w-BAs was studied in PBEsol+D3, where its calculated band gap equals 1.0 eV. As measured, BAs (zincblende, F-43m) has a band gap of 1.82 eV.
Within GGA-PBEsol, a V_Zn⁰ center (site 1 of 3) in CdHg₂Zn₃Te₆ in Cm (36-atom cell) is found to have a calculated widest gap near the Fermi level of 0.466 eV and a calculated gap between filled and empty levels of 0.000 eV.
La₄NiPt₃Sn₂ in Cm was studied in r²SCAN, where its density of states within about 0.4 eV of the Fermi level equals 0.619 states/eV per atom and its energy of mixing from La2Ni2Sn and La2Pt2Sn in the Cmmm structure equals -8.879 meV/atom.
Within DFT-LDA, the (010) surface plane of BaScAuSe₃ in P2₁/m (8.1 Å film) is found to have an ionization energy of 5.1 eV.
The (010) surface of Cd4ZnS5 in Imm2 (10.2 Å film) was studied in Stillinger-Weber (force field), where its surface energy equals 0.9 J/m2.
Na substituting for Mg (6-fold site) in Mg2Mo3O8 in P63mc (1 in 4) was studied in optB88-vdW (remark: doubtful: this method may have relaxed the cell to another structure than the given one), where its calculated widest gap near the Fermi level equals 0.821 eV and its calculated gap between filled and empty levels equals 0.000 eV.
Within HSE, the (112̄0) surface plane of ZrTa₂WC₄ in R3m (7.9 Å film) is found to have a calculated band gap of 0.0 eV.
A Zn_Al center (next to 6 Al, 2 Cu, 1 Mo and 3 W) in W₃MoCu₂Al₁₀ in P4/mmm (1 in 20) was studied in PET-MAD-S 1.6 (machine-learned potential), where its substitution energy equals 0.7 eV.
AgNCS in P2₁/m was studied in MS0, where its mean electron mass equals 0.59 m_e.
The (111) surface plane of Y₆Al₂C in Fm3̄m (22.1 Å film) was studied in GGA-PBEsol, where its work function equals 3.6 eV.
FrK2H3 in P-3m1 was studied in GGA-PBEsol, where its calculated band gap equals 2.1 eV.
Within HSEsol, NbNi₂Al in P6₃/mmc is found to have a density of states within about 0.4 eV of the Fermi level of 0.376 states/eV per atom.
A V_Au⁰ center (site 4 of 4) in Au₄InSi in P1̄ (36-atom cell, from the pure elements) was studied in GGA-PBEsol, where its defect formation energy equals 0.5 eV.
Within r²SCAN, a neutral As vacancy (site 5 of 6) in InAl7As8 in Pmm2 (32-atom cell) (remark: doubtful) is found to have a net spin moment of the cell of 1 μB.
SrYCuS₃ in P2₁/m was studied in GGA-PBEsol, where its shear modulus (Hill average) equals 35.52 GPa, its Young's modulus (Hill average) equals 89.38 GPa, its Poisson's ratio (Hill average) equals 0.258, its longitudinal speed of sound in a polycrystal equals 5.055 km/s and its transverse speed of sound in a polycrystal equals 2.886 km/s.
Within DFT-LDA, a Zn_In center (next to 1 P and 3 S) in In₅P₃S₃ in Pm (1 in 15) is found to have a net spin moment of the cell of 1 μB and a largest spin moment on one atom of 0.522 μB.